First-principles data

We ran HSE06 on the titanium-fluorine pair (Ti_Hf–F_O) in o-HfO2 in Pca2_1, #29 (charge -1, spin 1, on the O site with 3 Hf at a mean 2.10 Å, about C1 symmetry, nucleus: O with 3 Hf at 2.10 to 2.16 Å and 1 Ti at 2.19 Å, 2.19 Å from the atom with the most spin) (remark: the electron may be partly the host's own; the sign means little, as η is near 1) and found that its ¹⁷O quadrupolar coupling constant C_Q is -1.16 MHz and its quadrupole asymmetry parameter is 0.94.